Computed values

We ran PBEsol on HSE06 geometries on the aluminum–manganese complex (AlGa–MnGa) in alpha-gallium mononitride (charge 0, spin 2, about Cs symmetry, nucleus: Mn with 4 N at 1.95 to 2.02 Å, part of the defect and with the most spin) (remark: not checked against measurements) and found that its ⁵⁵Mn quadrupole coupling constant C_Q is -36.7 MHz.